DFT results

formula; symmetry; case; method; remark; ε_zz (z normal to the (001) plane) [%]
HfTiZr4Si4; P4/m; -2% biaxial strain in the (001) plane; r2SCAN meta-GGA; -; 1.710
CoVGe₂; P4/nmm, no. 129; -1% biaxial strain in the (001) plane; r2SCAN meta-GGA; -; 0.802
MnCs₂F₅; P4/mmm, no. 123; +0.5% biaxial strain in the (001) plane; DFT (PBEsol); not the ground state; -0.225
Ga₂In₄PtLa; P4/mmm, no. 123; +1.5% biaxial strain in the (001) plane; r2SCAN meta-GGA; -; -1.427
Ga₄Ba₃Ge₂; C2/m, no. 12; -1.5% biaxial strain in the (001) plane; r2SCAN meta-GGA; -; 0.715
Cu₂EuBaSe₂F₂; P4mm, no. 99; -1% biaxial strain in the (001) plane; DFT (PBEsol); -; 1.231
chalcopyrite AlCuS₂; I4̄2d, no. 122; +1% biaxial strain in the (001) plane; HSE06 hybrid DFT; -; -1.206
ordered In₀.₅Ga₀.₅Bi; I4̄2d, no. 122; +2.4% biaxial strain in the (001) plane; r2SCAN meta-GGA; -; -2.633
Rh₈Ru; I4/mmm, no. 139; -2% biaxial strain in the (001) plane; r2SCAN meta-GGA; -; 1.790
Ga₅CoU; P4/mmm, no. 123; +1% biaxial strain in the (001) plane; r2SCAN meta-GGA; -; -0.680
Ga₅N₄P; I4̄m2, no. 119; +0.5% biaxial strain in the (001) plane; r2SCAN meta-GGA; -; -0.581
PdBaSiGe₂; I4mm, no. 107; +2.25% biaxial strain in the (001) plane; r2SCAN meta-GGA; -; -1.761
ScLaCd₆; P4/mmm, no. 123; +1.6% biaxial strain in the (001) plane; r2SCAN meta-GGA; -; -2.247
Bi₂OS₂; P4/nmm, no. 129; -2.25% biaxial strain in the (001) plane; HSE06+D3; -; 2.019
CoRhSr₂Si₂; P4̄m2, no. 115; +3.6% biaxial strain in the (001) plane; r2SCAN meta-GGA; -; -4.257
K2NiF4-type Ca₂GeO₄; -; +0.75% biaxial strain in the (001) plane; HSE06 hybrid DFT; -; -0.518